Simulation summary

formula, symmetry, case, method, remark, surface energy γ [J/m^2]
ordered Cs₂CdGe₀.₅Si₀.₅Te₄, Cc, (021) surface plane, r²SCAN+rVV10, perhaps lowered by a distortion, 0.31
MnTcO₃, Pnma, (101) surface plane, r²SCAN+U, -, 1.77